Task: estimate the B2GP-PLYP-D3(BJ)//ωB97X-D3(BJ) result for gas-phase PH₂⁺ production via e⁻ + PH₂(CF₃) → PH₂⁺ + CF₃ + 2e⁻ (remark: not checked against measurements).
Answer: thermochemical threshold energy at 0 K 12.76 eV

Q: What does HSE06 on r2SCAN geometries give for an In atom (neighbours O at 2.10, 2.14, 2.17, 2.21, 2.29 and 2.51 Å; nearest metal Zn at 2.90 Å; 2.34 Å from the defect) at interstitial H (charge +1; as a hydroxyl; nearest metals Zn at 2.3 Å, In at 2.3 Å, Zn at 2.4 Å, Ga at 2.7 Å and Zn at 3.0 Å) in amorphous In-Ga-Zn-O (In:Ga:Zn = 2:1:3) (remark: such values missed their lab check, which had only other elements; a learned potential made the glass)?
A: The quadrupole coupling C_Q of ¹¹⁵In is -276 MHz and the field-gradient asymmetry η is 0.19.

Q: What does PBEsol (partly with r2SCAN force constants) + T-matrix and Boltzmann transport give for an O atom occupying an As lattice site in aluminium arsenide (AlAs) (q = +1, O relaxed off-site, no electron–phonon scattering, defect density 1e20 cm⁻³) (remark: the same calculation in r2SCAN missed its lab check on dopants that give free carriers; the defect's scattering is probably a little low)?
A: The mean phonon-defect scattering rate (0.5 THz) is 0.057 ns⁻¹, the mean phonon-defect scattering rate (1 THz) is 1.1 ns⁻¹, the mean phonon-defect scattering rate (1.5 THz) is 9.1 ns⁻¹, the mean phonon-defect scattering rate (2 THz) is 55 ns⁻¹, the mean phonon-defect scattering rate (3 THz) is 110 ns⁻¹ and the mean phonon-defect scattering rate (4 THz) is 110 ns⁻¹.

Q: What does ωB97M-V//ωB97X-D3(BJ) give for gaseous Mo(NH2)4 (name: tetraamidomolybdenum) (remark: not checked against measurements)?
A: The vertical ionization energy is 6.10 eV and the adiabatic ionization energy is 5.96 eV.

Q: What does scalar-relativistic ωB97M-V give for an isolated neutral Li–Cs atom pair (spin-polarized (unrestricted), lowest state found) (remark: unlike r2SCAN's)?
A: The net number of unpaired spins (1.3 Å apart) is 0.00, the net number of unpaired spins (1.4 Å apart) is 0.00, the net number of unpaired spins (1.5 Å apart) is 0.00, the net number of unpaired spins (1.6 Å apart) is 0.00, the net number of unpaired spins (1.8 Å apart) is 0.00 and the net number of unpaired spins (2 Å apart) is 0.00.

Task: estimate the r²SCAN result for an O atom (bonded to 3 Ga at 1.83 to 2.06 Å) in amorphous ternary oxide containing indium and gallium in a mole ratio of 1 to 5 (undefected host, quenched structure no. 2) (remark: such values missed their lab check; a learned potential made the glass).
Answer: quadrupole coupling C_Q of ¹⁷O 5.65 MHz and field-gradient asymmetry η 0.38

Q: What does HSE06-D3(BJ)//r2SCAN+rVV10 give for the ligand transfer F* + Al(CH3)3 → CH3* + AlF(CH3)2, which hands CH3 to a top Al atom (originally bonded to 3 O and 3 F) on fluorinated α-Al2O3(0001), with 15.3 F per nm² (1.37 nm² cell) (remark: r2SCAN+rVV10 missed its lab check on barriers; a surface atom is also pulled from its site)?
A: The activation barrier (from the adsorbed state) is 1.51 eV, the transition-state energy (relative to the separated reactants) is 1.02 eV and the reverse barrier (from the adsorbed products) is 0.72 eV.

Task: estimate the r2SCAN+rVV10 result for the reaction O-AlEt2* + H2O → O-AlEt(OH)* + C2H6 (co-reactant's ligand exchange; following O-H* + AlEt3 → O-AlEt2* + C2H6; the grafted Al is bonded to one O and one OH of the surface) on amorphous InGaZnO4 with 6.9 OH per nm² (1.16 nm² cell) (remark: one patch of a glass that a learned potential made; the reference surface relaxed to a lower form).
Answer: lower bound on the transition state's imaginary frequency 944 cm-1

Q: What does transition-state theory on rev-vdW-DF2//r2SCAN+rVV10 give for the reaction Ru(C6H6)(chd) → C12H13Ru* + H* (by C-H scission; Ru(C6H6)(chd) = (benzene)(1,3-cyclohexadiene)ruthenium) at a full inhibitor layer of bis(dimethylamino)dimethylsilane (bound by SiMe2(NMe2)2 → SiC6H17N2* + ½ H2; 1.9 per nm²) on bare Ru(0001) (1.57 nm² cell, gas at 10 Pa) (remark: not checked against measurements; an unconfirmed saddle; the inhibitors move aside, over an unknown barrier; with estimated vibrations)?
A: The Arrhenius activation energy of the reaction from the adsorbed state (250 °C) is 0.80 eV, the log10 of the rate constant of the reaction from the adsorbed state in s⁻¹ (250 °C) is 5.2, the log10 of the reverse rate constant in s⁻¹ (250 °C) is 5.8 and the log10 of the reaction probability per collision (250 °C) is -7.6.

Task: estimate the HSE06 on r2SCAN geometries result for a Zn atom (bonded to 4 O; 1.97 Å from the defect) at an O vacancy (charge 0; the missing O was bonded to 2 Ga and 1 Zn; nearest metals Ga at 1.4 Å, Ga at 1.7 Å, Zn at 2.0 Å, Zn at 3.0 Å and In at 3.2 Å) in amorphous In-Ga-Zn-O (In:Ga:Zn = 2:1:2) (remark: such values missed their lab check; a learned potential made the glass).
Answer: quadrupole coupling C_Q of ⁶⁷Zn 17.7 MHz

Task: estimate the r2SCAN-D4//ωB97X-D3(BJ) result for an intermediate formed when RhCl(PF₃)₂ undergoes gas-phase ligand exchange with AlH(CH₃)₂ to yield RhH(PF₃)₂ and Al(CH₃)₂Cl (in the singlet state, with the new bonds and those yet to be cleaved) (remark: not checked against measurements).
Answer: enthalpy at 298 K relative to the separated reactants -243.4 kJ/mol

Task: estimate the optB88-vdW//r2SCAN+rVV10 result for the reaction Ru(chd)(CO)3 → C9H7O3Ru* + H* (by C-H scission, on the surface's metal atoms; Ru(chd)(CO)3 = tricarbonyl(1,3-cyclohexadiene)ruthenium) at a full inhibitor layer of butanethiol (bound by BuSH → C4H9S* + ½ H2; 5.6 per nm²) on bare TiN(100) (1.78 nm² cell) (remark: not checked against measurements; from a constrained structure, not a true saddle; the inhibitors move aside, over an unknown barrier; the reference layer relaxed to a lower form).
Answer: transition-state energy (relative to the separated reactants) 5.05 eV and shift of the transition-state energy by the inhibitor (inhibited less uninhibited surface, each at its best site) 5.21 eV

Task: estimate the RPBE on r2SCAN+rVV10 geometries result for one In atom on free-standing monolayer 1H-MoTe2 with one Mo vacancy (remark: not checked against measurements; a trap on the path costs more to leave; assumes that the spin changes freely; leaving the opening costs more).
Answer: barrier to pass through the sheet from where it lands 0.44 eV

Task: estimate the rev-vdW-DF2 result for 2-atom Co cluster on H-passivated Si(111) with one H per surface Si atom (lowest-energy isomer located, incl. any surface reaction) (remark: the same calculation in r2SCAN+rVV10 missed its lab check; an atom lies within the surface; includes the cost of raising sunken adatoms to the surface; it reacts with the surface, and a lower structure may well be missing).
Answer: binding energy per atom against isolated adatoms (positive if bound) 0.03 eV

Q: What does HSE06 ΔSCF on r2SCAN+rVV10 geometries give for a surface F atom (bonded to 2 Hf; 0.4 Å below the adsorbate-free surface's top heavy atom; one of 2 alike) beside intact adsorbed aniline on fluorinated m-HfO₂(1̄11) at a coverage of 18.3 F atoms nm⁻² (coverage = 0.76/nm2) (remark: its lab check passed, but had no case like this; the surface is metastable, as it has a lower form; a bond of the surface opens)?
A: The core-level F 1s binding energy (from the vacuum level of the adsorbate-free surface, calibrated to one measured line) is 692.16 eV.

Task: estimate the LDA result for tetragonal P42/nmc Hf₀.₅Zr₀.₅O₂ co-doped with La on 6.25% of cation sites and F on 3.12% of anion sites (0 GPa, Hf₁₅Zr₁₅La₂O₆₂F₂ quasirandom supercell, single configuration) (remark: the same calculation in r2SCAN+rVV10 missed its lab check).
Answer: mean static permittivity (at fixed strain) 41.3, lowest principal static permittivity (at fixed strain) 22.9, middle principal static permittivity (at fixed strain) 45.1 and highest principal static permittivity (at fixed strain) 56.0